| formula | symmetry | case | functional | remark | electron band mass [m_0] | lab value |
|---|---|---|---|---|---|---|
| InGa$_{6}$As$_{7}$ | R3m, rhombohedral | - | r2SCAN | - | 0.04 | - |
| fcc argon | - | - | LDA | - | 0.60 | electron mass = 0.45 m_e (solid, from Wannier series of CH3I impurity, impurity exciton spectra) |
| SnHgZn$_{2}$S$_{4}$ | I$\bar{4}$2m, tetragonal | - | HSE06 | doubtful: two programs disagree under PBEsol | 0.83 | - |
| xenon | Fm$\bar{3}$m, cubic | P = 4 GPa | rev-vdW-DF2 | - | 0.45 | - |